| Formula | Symmetry | System | Method | Bulk elastic modulus [GPa] | measured |
|---|---|---|---|---|---|
| HfMoN2 | P-6m2 | - | PBEsol | 259 | - |
| yttrium disilicate (Y2Si2O7) | P21/m | - | PBE | 105 | Y2Si2O7 (γ, P21/c): bulk modulus 112 GPa (ceramic) |
| Hf3VSi8 | C222 | - | PET-OMat-S (machine-learned potential) | 142 | - |
| SnSrTi2O6 | P4/mmm | - | PBE | 173 | - |
| EuZn2PAs | P3m1 | - | MACE-MPA-0 (machine-learned potential) | 62 | - |
| YScAlN3 | P3m1 | - | PET-MAD-S 1.6 (machine-learned potential) | 189 | - |
| fcc copper | - | - | LAK | 142 | bulk modulus 137 GPa (300 K) |
| Ga2NP | P-4m2 | - | PET-MAD-S 1.6 (machine-learned potential) | 123 | - |
| potassium hexachlorohafnate (K2HfCl6) | Fm-3m | - | PET-OMat-S+D3(BJ) (machine-learned potential) | 16 | - |
| Pb2TiSiO6 | Fm-3m | - | PBEsol | 206 | - |
| Pd3Li | Pm-3m | in the Pd3Sn lattice | PBE | 60 | - |
| In4Al2B2Sb3As5 | C2 | - | PET-OMAD-S+D3(BJ) (machine-learned potential) | 67 | - |
| ordered Cd0.5Mg0.5S0.5Se0.5 | R3m | - | MACE-MPA-0+D3(BJ) (machine-learned potential) | 52 | - |
| AgLiCl2 | R-3m | - | PET-MAD-S 1.6 (machine-learned potential) | 39 | - |
| Co2PdFe | P21/m | - | MACE-MPA-0 (machine-learned potential) | 160 | - |
| CdSb4 | P21/c | - | PET-MAD-S 1.6 (machine-learned potential) | 32 | - |
| Fe5Pt3Ni4 | Pm | - | EAM (force field) | 181 | - |
| ordered Ga0.5In0.5P0.25Sb0.75 | R3m | - | MACE-MPA-0 (machine-learned potential) | 46 | - |
| InB3P4 | P-43m | - | MACE-MPA-0 (machine-learned potential) | 112 | - |
| B2 IrAl | Pm-3m | - | r2SCAN | 254 | - |
| W2TaN3 | P-6m2 | - | SevenNet-l3i5 (machine-learned potential) | 360 | - |
| zincblende titanium carbide | F-43m | - | GFN1-xTB (tight binding) | 184 | TiC (NaCl structure, Fm-3m): bulk modulus 242 GPa (from elastic constants) |
| tiemannite (mercury selenide) | - | - | MACE-MPA-0 (machine-learned potential) | 40 | bulk modulus 48.3 GPa |
| ordered Mg0.5Zn0.5GeO3 | R3 | in the MgZnSn2O6 lattice | SevenNet-l3i5 (machine-learned potential) | 50 | - |